crystal	space group	functional	remark	E_form [eV/atom]
orthorhombic ZrCuGa	Pnma	GGA-PBEsol	-	-0.5
hexagonal CaPtSn	P-62m	HSE06 hybrid DFT	doubtful: it includes the strain energy of another functional's geometry	-1.0
Sr4SbBr5	C2/m	r2SCAN+SOC	doubtful: it includes the strain energy of another functional's geometry	-2.2
MgTl2SiTe2Se2	C2	HSE06 hybrid DFT	-	-0.6
Sn5S6	C2/m	BEEF-vdW	-	-0.5
monoclinic InGaS2	Cm	mBEEF	doubtful: it includes the strain energy of another functional's geometry	-0.6
triclinic In3GaB4As6Sb2	P1	r2SCAN+D3(BJ)	doubtful: it includes the strain energy of another functional's geometry	0.1
triclinic CoPt2Cu4	P1	optB88-vdW	doubtful: it includes the strain energy of another functional's geometry	0.0